formula; symmetry; system; method; remark; magnetization M [μB per atom]; experimental value
Mn₂AlSb; #4; (100) face, 4.9 Å film; DFT (PBE); -; 1.59; -
Fe₂CoNi; #123; (110) face, 6.2 Å film; revPBE; -; 2.10; -
α-sodium ferrite; -; (112̄0) face, 7.6 Å film; DFT (PBE); not the ground state; 1.05; -
MgMnMo₂N₄; #164; (112̄0) face, 5.7 Å film; HSE03; -; 0.41; -
Mn₃TiNb₂P₆; #162; -; DFT (PBE); -; 0.54; -
FeNiSi; Cmcm; -; r2SCAN meta-GGA; not the ground state; 0.76; -
hcp cobalt metal; -; (0001) face, 7.9 Å film; DFT (PBEsol); -; 1.66; -
chromium(III) tantalate (CrTaO₄); #65; (010) face, 9.8 Å film; DFT (PBE); -; 0.50; -
Fe₂Ni; #67; (110) face, 3.5 Å film; DFT (PBEsol); -; 2.10; -
SnMgTiTe4; R3m; sheet, 1 layer; DFT-LDA; -; 0.07; -
FePt2Ni; Pmmm; -; DFT (PBEsol); -; 1.03; -
FeCoB₂; #26; (010) face, 3.9 Å film; DFT (PBE); -; 0.81; -
Mn8Ru4SiGe3; P-43m; -; vdW-DF; doubtful; 0.50; -
rutile manganese difluoride; #136; (001) face, 5.0 Å film; PBEsol+U; not the ground state; 1.67; -
fct iron platinum; -; (110) face, 7.6 Å film; DFT (PBE); -; 1.69; -
NiFe; #187; (112̄0) face, 6.2 Å film; DFT (PBE); -; 1.75; -
RhCo; #187; (112̄0) face, 8.0 Å film; DFT (PBE); -; 1.35; -
gupeiite (triiron silicide); -; (110) face, 7.9 Å film; DFT (PBE); -; 1.45; -
Cu2Sb-type manganese aluminum germanide; -; (100) face, 3.8 Å film; DFT (PBEsol); -; 0.97; -
cubic V₄GaS₈; -; (001) face, 14.4 Å film; r2SCAN meta-GGA; -; 0.38; -
KTiSe2; R3m; (11-20) surface, 7.5 Å film; DFT (PBE); -; 0.25; -
NiCu; -; (001) film, about 8 Å thick ({311} on the underlying cubic axes), with Ag for the outermost Cu; r2SCAN meta-GGA; -; 0.24; -
TaCo₂Cu; #156; -; DFT (PBE); -; 0.77; -
MnCoP; #62; (010) face, 6.8 Å film; PW91; -; 0.95; -
iron sesquioxide (Fe₂O₃); #167; -; r2SCAN meta-GGA; -; 1.32; Fe2O3 (γ): saturation moment per atom 0.46 μB (0 K)
Fe₂Ni₂Tl₂TeS₃; #5; -; DFT (PBEsol); not the ground state; 0.41; -
NiPd; R-3m; (11-20) surface, 5.3 Å film; DFT (PBE); -; 0.57; -
CaMn2P2; P-3m1; (11-20) surface, 5.6 Å film; DFT (PBE); -; 0.89; -
iron monoaluminide (FeAl); -; (110)-oriented slab, about 8 Å thick, with Co for the outermost Al; DFT (PBEsol); -; 1.31; -
FeMnSSe; R3m; -; HSE06 hybrid DFT; -; 1.25; -
cobalt disulphide (CoS₂); #205; (001) face, 8.1 Å film; DFT (PBEsol); -; 0.00; -
Co₃Au; #221; (111) face, 6.3 Å film; DFT (PBEsol); -; 1.31; -